Calculated properties

Within SCAN+rVV10, ScGaN2 in R-3m is found to have a calculated band gap of 1.82 eV.